## α-NaS (space group #189)
GGA-PBEsol results
heat of formation: -0.8 eV per atom
measured: formation enthalpy = -397 kJ/mol for Na2S2 (298 K)